CaCd5As2Cl6 [P-3m1] | r2SCAN+rVV10 | bulk modulus: 36 GPa